DFT results

When the (0 0 1) surface of Ba₂Mg₂ScBi₄ (space group No. 12) (14.4 Å thick) is calculated with DFT (r2SCAN), the surface energy γ is 0.45 J m-2.